* TiSnO₄ [Cmmm, no. 65], (0 1 0) facet, 10.1 Å thick film: DFT (PBEsol) (remark: doubtful: it includes the strain energy of another functional's geometry) surface energy 0.9 J/m2
* β-tin Si [I41/amd], (001) surface, 10.5 Å film: SCC-DFTB (tight binding) (remark: doubtful) surface energy 0.6 J/m2 [experiment: Si (Fd-3m): surface energy 1.24 J/m²]
* wurtzite AlN, (101̄0) facet, 8.1 Å thick film: PET-OMat-S (machine-learned potential) surface energy 2.1 J/m2
* ZrTiO₄ [P2₁, no. 4], (0 0 1) facet, 5.1 Å thick film: DFT (r2SCAN) surface energy 2.4 J/m2